r²SCAN on r²SCAN+rVV10 geometries run on free-standing (112) slab of tetragonal (P42/nmc) ZrO2 with 8 cation layers, indexing cell: 3.6 × 3.6 × 5.2 Å, surface substitution: O → 2 Cl, count on each face: 1 per 37 Å² cell (remark: not checked against measurements; the bare film is only metastable; it may have no barrier to the lower form; only metastable) finished: energy change from the bare film (per O replaced by 2 Cl, taking up HCl and giving off H2O, negative if favorable) = -2.601 eV
HSE06 on r²SCAN+rVV10 geometries run on unsupported 3-cation-layer (001) slab cleaved from ferroelectric o-Hf0.5Zr0.5O2 (Pca21), polarization along the c axis, alternating Hf/Zr layers, OH⁻ added to the positive side and H⁺ to the negative side, 1 of each per 26 Å² surface cell (remark: not checked against measurements; the bare film is only metastable) finished: energy change from the bare film (per pair of charges put on the faces, taking up H2O, negative if favorable) = -3.142 eV
r²SCAN on r²SCAN+rVV10 geometries run on free-standing (001) slab of tetragonal (P42/nmc) HfO2 with 6 cation layers, indexing cell: 3.6 × 3.6 × 5.2 Å, adsorbate: O (as peroxide), coverage per face: 1 O per 25 Å² cell (remark: not checked against measurements; the bare film is only metastable; it may have no barrier to the lower form; only metastable) finished: energy change from the bare film (per O added as a peroxide, taking up O2, negative if favorable) = 0.093 eV